Calculated properties

Crystal; Space group; Theory; ⟨V_Bader⟩(Cs) [Å3]; ⟨V_Bader⟩(Na) [Å3]; ⟨V_Bader⟩(Zn) [Å3]; ⟨V_Bader⟩(As) [Å3]
Cs2Na2ZnAs2; R-3m; r2SCAN+rVV10; 40.8; 13.1; 34.7; 51.6